Calculated properties

With transition-state theory on PBEsol, we obtain for a single Co adatom on Cu(100) with Cr in a quarter of its top layer (remark: not checked against measurements; the added element's arrangement is assumed; the prefactor is assumed, and may be tenfold off) a rate per path of exchange with a surface atom (25 °C) of 0.011 s⁻¹, a rate per path of exchange with a surface atom (100 °C) of 9.5 s⁻¹, a rate per path of exchange with a surface atom (250 °C) of 20000 s⁻¹ and a rate per path of exchange with a surface atom (400 °C) of 1.4e+06 s⁻¹. Calculations on a single Pt adatom on the Ag(100) surface with transition-state theory on RPBE with r²SCAN+rVV10's prefactor (remark: the same calculation in r2SCAN+rVV10 missed its lab check on barriers; the prefactor is assumed, and may be tenfold off) yield a rate per path of exchange with a surface atom (25 °C) of 2.3e+06 s⁻¹, a rate per path of exchange with a surface atom (100 °C) of 3.7e+07 s⁻¹, a rate per path of exchange with a surface atom (250 °C) of 8.9e+08 s⁻¹ and a rate per path of exchange with a surface atom (400 °C) of 5.2e+09 s⁻¹. With transition-state theory on RPBE with r²SCAN+rVV10's prefactor, we obtain for a single Rh adatom on Mo(211) (remark: the same calculation in r2SCAN+rVV10 missed its lab check on barriers; the prefactor is assumed, and may be tenfold off) a rate per path of exchange with a surface atom (25 °C) of 3.1e-12 s⁻¹, a rate per path of exchange with a surface atom (100 °C) of 1.9e-07 s⁻¹, a rate per path of exchange with a surface atom (250 °C) of 0.054 s⁻¹ and a rate per path of exchange with a surface atom (400 °C) of 57 s⁻¹. With transition-state theory on r²SCAN+rVV10, we obtain for a single Cu adatom on 1.5% biaxially tensile-strained Al(111) (remark: not checked against measurements; the prefactor is assumed, and may be tenfold off) a rate per path of exchange with a surface atom (25 °C) of 29000 s⁻¹, a rate per path of exchange with a surface atom (100 °C) of 1.2e+06 s⁻¹, a rate per path of exchange with a surface atom (250 °C) of 8e+07 s⁻¹ and a rate per path of exchange with a surface atom (400 °C) of 8.2e+08 s⁻¹. Calculations on a single Ti adatom on Pd(100) with transition-state theory on r²SCAN+rVV10 with PBEsol's prefactor (remark: this method missed its lab check on barriers; the adatom is metastable, as it's lower once it enters or rearranges the surface; the slab's magnetism may be an artefact; the prefactor is assumed, and may be tenfold off) yield a rate per path of exchange with a surface atom (25 °C) of 1.2e+06 s⁻¹, a rate per path of exchange with a surface atom (100 °C) of 2.5e+07 s⁻¹, a rate per path of exchange with a surface atom (250 °C) of 7.6e+08 s⁻¹ and a rate per path of exchange with a surface atom (400 °C) of 5.1e+09 s⁻¹. With transition-state theory on RPBE with PBEsol's prefactor, we obtain for a single Ni adatom on Rh(110) (remark: the same calculation in r2SCAN+rVV10 missed its lab check on barriers; the prefactor is assumed, and may be tenfold off) a rate per path of exchange with a surface atom (25 °C) of 0.034 s⁻¹, a rate per path of exchange with a surface atom (100 °C) of 20 s⁻¹, a rate per path of exchange with a surface atom (250 °C) of 29000 s⁻¹ and a rate per path of exchange with a surface atom (400 °C) of 1.6e+06 s⁻¹. With transition-state theory on r²SCAN+rVV10, we obtain for a single Y adatom on Pt(100) (remark: this method missed its lab check on barriers; the prefactor is assumed, and may be tenfold off) a rate per path of exchange with a surface atom (25 °C) of 0.0033 s⁻¹, a rate per path of exchange with a surface atom (100 °C) of 3.2 s⁻¹, a rate per path of exchange with a surface atom (250 °C) of 8200 s⁻¹ and a rate per path of exchange with a surface atom (400 °C) of 640000 s⁻¹. With transition-state theory on RPBE with r²SCAN+rVV10's prefactor, we obtain for a single Ti adatom on the Ir(100) surface (remark: the same calculation in r2SCAN+rVV10 missed its lab check on barriers; the prefactor is assumed, and may be tenfold off) a rate per path of exchange with a surface atom (25 °C) of 1.3e-11 s⁻¹, a rate per path of exchange with a surface atom (100 °C) of 6.5e-07 s⁻¹, a rate per path of exchange with a surface atom (250 °C) of 0.15 s⁻¹ and a rate per path of exchange with a surface atom (400 °C) of 140 s⁻¹.